{"formula": "Ga4Ni3Sb", "sg": "R3m, No. 160", "xc": "r²SCAN", "K0 [GPa]": 117}
{"formula": "MgN2OTi2", "sg": "I4/mmm, No. 139", "xc": "r²SCAN", "K0 [GPa]": 241}